Computed values

compound	symmetry	system	functional	remark	surface energy [J m⁻²]
TlBrF	P4/mbm	(201) surface	r2SCAN+rVV10	perhaps lowered by a distortion	0.24
(321) MoW7 surface	Im-3m, #229	-	r2SCAN	-	3.73